CuCrAsCl [R3m, No. 160] was studied in PBE, where its electron band mass equals 0.90 mₑ.
Within PBEsol, ordered Cd₀.₅Zn₀.₅Te [P3m1, No. 156] (-0.8% isotropic strain within the (0001) plane) is found to have an electron band mass of 0.07 mₑ.
SnGeSTe [R3m, No. 160] was studied in revTPSS (remark: doubtful: the gap is so narrow that the bands may be inverted), where its electron band mass equals 0.15 mₑ.
Within PBEsol+D3(BJ), CdI2-type MgCl₂ is found to have an electron band mass of 0.36 mₑ.
ScSr₂BiO₆ [Imm2, No. 44] was studied in PBE (remark: doubtful), where its electron band mass equals 0.54 mₑ.
Within r2SCAN, a sheet of ZrSn3S8 is found to have an electron band mass of 0.37 mₑ.
Within PBE, BaPSe₃ [P2₁/c, No. 14] (at the lattice parameters of BaPS₃) (remark: doubtful) is found to have an electron band mass of 0.62 mₑ.
Within LAK, Ag₃In₂CoO₆ [C2/m, No. 12] is found to have an electron band mass of 0.42 mₑ.
lithium formate monohydrate (LiCH₃O₃) (-1.5% (001) biaxial strain, out-of-plane dimension fixed) was studied in optB88-vdW, where its electron band mass equals 2.86 mₑ.
berlinite AlPO4 [P3121] (+1.2% shear strain between [1-100] and [11-20]) was studied in optB88-vdW, where its electron band mass equals 0.54 mₑ.
Within PBEsol, a 2D sheet of Al₄TeSe₂S (+2% in-plane uniaxial strain perpendicular to the shortest lattice vector) is found to have an electron band mass of 0.46 mₑ.
Within PBEsol, K₂GaBO₄ [F4̄3m, No. 216] is found to have an electron band mass of 0.43 mₑ.
Within PBEsol, LaYAl₂O₆ [I4̄2m, No. 121] (-0.8% isotropic strain within the (001) plane) is found to have an electron band mass of 0.62 mₑ.
Measurements on GeBi4Te7 (P-3m1) find an electron mass of 0.27 m_e (298 K, conductivity mass, strongly degenerate n-type, plasma-edge reflectivity). GeBi₄Te₇ [P3̄m1, No. 164] (under an applied pressure of 3 GPa) was studied in LDA, where its electron band mass equals 0.10 mₑ.
Within PBE, ordered Sn₀.₁₂₅Si₀.₈₇₅C [R3m, No. 160] (+1% axial strain in the [112̄0] direction) is found to have an electron band mass of 0.43 mₑ.
Within PBEsol, CsY₂CAs [P4mm, No. 99] (remark: doubtful) is found to have an electron band mass of 0.66 mₑ.
Within r2SCAN, YScAlN₃ [Imm2, No. 44] (+2.4% axial strain in the [001] direction) is found to have an electron band mass of 0.34 mₑ.
In₃GaTeSe₃ [P3m1, No. 156] (+2% axial strain in the [0001] direction) was studied in PBE+D3(BJ), where its electron band mass equals 0.08 mₑ.
Within PBE, a 2D sheet of BiSb₃Te₆ is found to have an electron band mass of 0.10 mₑ.
Within PBEsol, PbCdSe2 [P3m1] is found to have an electron band mass of 0.34 mₑ.
Na₂MnF₆ [Fm3̄m, No. 225] was studied in PBEsol (remark: doubtful), where its electron band mass equals 6.47 mₑ.
MgPbO₃ [R3c, No. 161] was studied in PBE, where its electron band mass equals 0.28 mₑ.
Within PBEsol, Li₂TaNbO₆ [R3, No. 146] (shear strain of +1.5% between the [11̄00] and [112̄0] directions) is found to have an electron band mass of 1.07 mₑ.
Within PBE, La₄MgOS₆ [P6₃mc, No. 186] (+3% axial strain in the [0001] direction) (remark: doubtful) is found to have an electron band mass of 2.64 mₑ.